Computed values

hydroxyl-covered α-Al$_2$O$_3$(1$\bar{1}$02) bearing 4.1 bridging and 4.1 terminal OH per nm², surface Al atom (bonded to 5 O, and to Cl of the adsorbate; 1.6 Å below the adsorbate-free surface's top heavy atom) beside reacted SiCl4 (split into Cl3Si (on O) and Cl (on Al)), coverage 0.82 per nm²; PBEsol ΔSCF on r2SCAN+rVV10 geometries (remark: its lab check passed, but had no case like this; its calibration, in a metal, may not carry over; other products may be lower); BE(Al 2p3/2) relative to E$_{vac}$ of the surface prior to adsorption (single-line experimental calibration): 78.96 eV
Hf$_{0.5}$Zr$_{0.5}$O$_2$:Ag (6.25 cat%) in the monoclinic P21/c phase with compensating V_O on 4.69% of sites, stress-free, one quasi-random Hf15Zr15Ag2O61 cell; r2SCAN+rVV10 (remark: not checked against measurements); shortest pseudocubic lattice parameter: 5.120 angstrom; intermediate edge length of the pseudocubic cell: 5.195 angstrom; longest cell edge in the pseudocubic setting: 5.303 angstrom
Rh (Fm$\bar{3}$m, #225), brittle cleavage along a (111) sheet of Fe solutes occupying Rh lattice sites, 4.0 Fe per nm² or 1 per 4 primitive cells of the plane, neutral cell, cut between atomic planes 2.19 Å apart; r2SCAN (remark: r2SCAN probably overstates the clean faces' magnetism); largest magnetic moment on any atom after rigid separation by 0.25 Å: 3.47 μB; largest magnetic moment on any atom after rigid separation by 0.45 Å: 3.48 μB; largest magnetic moment on any atom after rigid separation by 0.65 Å: 3.48 μB; largest magnetic moment on any atom after rigid separation by 0.9 Å: 3.48 μB; largest magnetic moment on any atom after rigid separation by 1.4 Å: 3.47 μB; largest magnetic moment on any atom after rigid separation by 2.2 Å: 3.46 μB
the reaction (MeCp)* → cyclo[C(CH2)CHCHCHCH]* + H* on Hf/N-terminated HfN(100); RPBE//rev-vdW-DF2 (remark: not checked against measurements); ΔE of reaction with adsorbates at infinite separation: -0.34 eV
gas-phase oxidative addition of HCl to the rhodium complex Rh(hfac)(CO)$_2$, yielding RhH(hfac)Cl(CO)$_2$, hfac: hexafluoroacetylacetonate; r2SCAN-D4//ωB97X-D3(BJ) (remark: the same calculation in ωB97M-V missed its lab check on transition metals' reaction enthalpies); Δ$_r$H(298 K): 3.4 kJ mol⁻¹
amorphous In-Ga-Zn oxide (In:Ga:Zn = 2:1:2), O atom (bonded to 1 In and 2 Ga; 2.73 Å from the defect) at an O vacancy (charge +2; the missing O was bonded to 2 In, 1 Ga and 1 Zn; nearest metals Zn at 2.0 Å, Ga at 2.5 Å, In at 2.6 Å, In at 2.7 Å and Ga at 2.8 Å); HSE06 on r2SCAN geometries (remark: such values missed their lab check; a learned potential made the glass); ¹⁷O C_Q: 5.38 MHz
near-interface V_O, amorphous Al$_2$O$_3$ on 1L WSe$_2$, 3.8 Å into the amorphous Al2O3 from interface 2, at a site bonded to 3 Al; TASK (remark: one site in one model; one charge is only metastable; a nearby site is lower; a lower state of another sort isn't counted; not converged with the cell's size; a lower structure may be missing; the same calculation in HSE06 missed its lab check); thermodynamic charge transition level ε(+2/0) relative to the valence band maximum of monolayer WSe$_2$: 1.74 eV
amorphous InGaZnO$_4$ quenched at 270 K/ps, O atom (bonded to 3 Ga; 3.14 Å from the defect) at interstitial H (charge +1; as a hydroxyl; nearest metals Zn at 2.3 Å, Zn at 2.5 Å, Ga at 2.7 Å, Ga at 3.0 Å and In at 3.0 Å); r2SCAN (remark: not checked against measurements; a learned potential made the glass; without the cell's charged background, about 0.2 eV higher per unit of positive charge; with the core hole its sign may differ); initial-state O 1s core-level shift (CLS) from the mean O binding energy in the defect-free film: 0.86 eV; initial-state O 1s core-level binding energy shift relative to the same atom in the defect-free structure: 0.34 eV
short-circuited IrAl/PbZr$_{0.5}$Ti$_{0.5}$O$_3$/IrAl (001) heterostructure with Ir-terminated IrAl and with PbZr$_{0.5}$Ti$_{0.5}$O$_3$ in the tetragonal P4mm phase, 16 cation planes thick, ending in (Zr,Ti)O2 below and PbO above, ordered alloy, CsCl-type IrAl strained to fit the film, abrupt single-domain model, polarized toward the top interface, planes counted from the interface that the polarization points away from; r2SCAN+rVV10 (remark: not checked against measurements; the electrode is strained by up to 5.7%); average Bader charge of the cations in cation plane 13: 2.45 e; average Bader charge of the cations in cation plane 14: 1.40 e; average Bader charge of the cations in cation plane 15: 2.46 e; average Bader charge of the cations in cation plane 16: 1.04 e
clean InP(110), C atom (in C2H6In; bonded to 3 H and In; C-In 2.17 Å) of reacted InMe3 (split into C2H6In (on In and P) and CH3 (on P)), coverage 0.68 per nm²; r2SCAN+rVV10 (remark: other products may be lower); r(C-H): 1.09 angstrom; Δz above the uppermost heavy atom of the adsorbate-free surface: 3.3 angstrom
InGaAs$_2$, knocked-on gallium atom, CuAu-ordered zinc blende structure, bonded to 4 As, 144-atom cell at 0 K, kicked along [0.33 -1 -0.5], 25° from pointing at a bonded neighbour, on a line that passes 1.0 Å from the As atom 2.3 Å ahead, one trajectory after a recoil of 11.9 eV; r2SCAN molecular dynamics; E$_{kin}$ of the PKA at 6.96 fs: 11.04 eV; E$_{kin}$ of the PKA at 8.99 fs: 10.37 eV; E$_{kin}$ of the PKA at 13.29 fs: 8.26 eV; E$_{kin}$ of the PKA at 18.23 fs: 5.43 eV; E$_{kin}$ of the PKA at 27.94 fs: 3.45 eV; E$_{kin}$ of the PKA at 40.45 fs: 2.87 eV
inward diffusion of H at the Mo(100) surface, the most weakly bound atom of an adsorbed layer of 15.1 H atoms/nm² (12 per cell), with the others left on the surface, from its most stable site on the surface to that up to 2.15 Å deep; BEEF-vdW on rescaled rev-vdW-DF2 geometries (remark: not checked against measurements); ZPE-uncorrected overall barrier: 1.12 eV
TiAlN$_2$ (I4$_1$/amd, #141), Br bound to the N vacancy, Br next to 3 Al and 3 Ti and 10 N; RPBE on rescaled r2SCAN geometries (remark: not checked against measurements; the small cell strains the interstitial, raising its energy); ZPE-uncorrected E$_{bind}$(Br_i–vacancy) with attraction taken as positive: 5.50 eV; zero-point-corrected vacancy binding energy E$_{bind}$ of interstitial Br (ZPE from r2SCAN, positive when binding is favorable): 5.50 eV
an antiparallel bilayer of GaSe-type AlSe on ZrS2 midway between AbC AccA and AbC BaaB stacking, sites lettered from the bottom, anions in capitals, strained to a common lattice; rev-vdW-DF2 (remark: not checked against measurements); potential step (top vacuum minus bottom vacuum): 90.2 mV
low-temperature quartz SiO$_2$(0001) with 9.7 F per nm², etch step (*O)SiF3 + Cl2(g) → *OCl + SiClF3(g) (Cl2 breaking the last Si-O back bond; once the site has reacted with 1 HF), 1.44 nm² cell; r2SCAN+rVV10; r(Si-Cl) at the TS, bond formed: 3.23 angstrom; r(O-Cl) at the TS, bond formed: 2.09 angstrom; Cl-Cl distance at the transition state, a bond that the reaction breaks: 2.15 angstrom; silicon-oxygen distance in the transition-state geometry, for the bond that breaks: 2.61 angstrom; lower-bound estimate of the imaginary harmonic frequency at the transition state: 42 cm^-1
amorphous In-Zn mixed oxide with a molar In-to-Zn ratio of 1:5, O vacancy holding one H (charge 0; with one electron trapped on metals); HSE06 on r2SCAN geometries (remark: not checked against measurements; a learned potential made the glass; such forms are almost never the stable ones; most sites may ionize in a larger cell; some sites aren't minima in HSE06; some sites have a separate and much higher structure than the next lower charge's); second-moment width √M$_2$ of the whole EPR spectrum from In, Ga and H hyperfine couplings (mean value for 9 sites): 237.7 mT; square root of the second central moment of the full In, Ga and H EPR hyperfine pattern, minimum over 9 sites: 5.9 mT; square root of the second central moment of the full In, Ga and H EPR hyperfine pattern, maximum over 9 sites: 692.2 mT; SD (1σ) of the rms width of the whole EPR hyperfine pattern (In, Ga and H nuclei, 9 sites): 234.0 mT
wurtzite GaN (P63mc), As on N's site next to Be on Ga's site, in its lowest form at each charge; r2SCAN (remark: not checked against measurements); lowest eigenvalue of the elastic dipole tensor in charge state 0 (positive for lattice expansion): 8.9 eV; intermediate eigenvalue of the elastic dipole tensor in charge state 0 (positive for lattice expansion): 10.8 eV; highest principal component of the elastic dipole tensor, P$_{max}$ (charge state 0, positive for expansion of the host): 12.2 eV
monoclinic ZrO$_2$, Zr-site Pb ($\mathrm{Pb_{Zr}}$), charge +1, spin 1/2, about C1 symmetry, nucleus: Zr with 7 O at 2.08 to 2.23 Å, 2.08 Å from the atom with the most spin; r2SCAN on HSE06 geometries (remark: the isotropic part is numerically unsure by about 3 MHz; the isotropic part lacks core polarization; in a test radical the isotropic part was over 25% off the all-electron value); isotropic ⁹¹Zr HFCC: 11.2 MHz
Ce_Ti-doped cubic SrTiO$_3$ (Pm-3m) at 12.5% Ti-site occupancy (2.1×10^21 cm^-3), periodic array of neutral dopants, at the undoped r2SCAN lattice, site symmetry m-3m; r2SCAN (remark: not checked against measurements; forms that distort the whole host were lower); mean bond distance between the cerium atom and its first neighbours: 2.085 angstrom; deviation of the cerium position from the ideal site: 0.00 angstrom; average distance from the original host atom to its nearest neighbors before substitution: 1.953 angstrom
reaction Al(Cp)* → Al* + (Cp)* on Al/Ru-terminated RuAl(110); r2SCAN+rVV10//rev-vdW-DF2 (remark: the same calculation in rev-vdW-DF2 missed its lab check; the slab's lower magnetic state isn't used); energy of the activated complex relative to the reactant in the gas phase: -3.01 eV
hydrogen-terminated InN(0001) surface, reaction Al(CH3)3(g) + H* → Al(CH3)2* + CH4(g) (exchange with a surface group; the molecule's C atom bonds to the surface group's H atom, and the rest of the molecule stays on the surface) at a surface In atom, H on three top atoms in four, 1.30 nm² cell; r2SCAN+rVV10 (remark: not checked against measurements; a carrier lies partly on the slab's underside; the product isn't quite the equation's); reaction energy ΔE, separated reactants → adsorbed products (before desorption): -1.78 eV
reaction SiF$_3$-OGa(OH)$_2$(H$_2$O) + HF$_2$⁻ (aqueous Si–O cleavage, Ga silicate cluster model), 3 further explicit waters, etchant at 1 mol/L, associative path; PBE0-D3(BJ)/SMD//B3LYP-D4 (remark: this method missed its lab check; in ωB97M-V/SMD it lies below a neighboring minimum, so is no barrier from that side; includes the metal's uptake of water; the metal may hold too few waters; forms with a further bridge, which can be much lower, were left out); Gibbs energy ΔG at 25 °C of transition state 2 (2 hydrogen transfers) referenced to infinitely separated reactants: -31.3 kJ mol⁻¹; Gibbs free energy change at 25 °C from the separated reactants to transition state 4 (in which 3 H transfers occur): -16.8 kJ mol⁻¹
clean C54-TiSi$_2$(001) slab, surface Ti atom (bonded to 8 Si, and to F of the adsorbate; 0.1 Å above the adsorbate-free surface's top heavy atom) beside reacted SiMe3F (split into C3H9Si (on Si and Ti) and F (on Ti)), coverage 0.64 per nm²; r2SCAN ΔSCF on r2SCAN+rVV10 geometries (remark: its lab check passed, but had no case like this; the thin slab distorts; the surface is metastable, as it has a lower form; its calibration, in a metal, may not carry over; other products may be lower); Ti 2p3/2 core-level binding energy (CLBE, Fermi-level reference, aligned to one measured peak): 454.51 eV
H-covered Ru(0001) (θ = 1 ML, fcc sites), C atom (bonded to 2 H and 2 C; one of 2 alike) of intact adsorbed BuNH2, coverage 0.99 per nm²; r2SCAN ΔSCF on r2SCAN+rVV10 geometries (remark: not checked against measurements); initial-state part of the C 1s shift (relative to C bonded to 2 H and 2 C in gaseous BuNH2, a mean over 2 such atoms, after adding the adsorbate-free surface's work function): 1.08 eV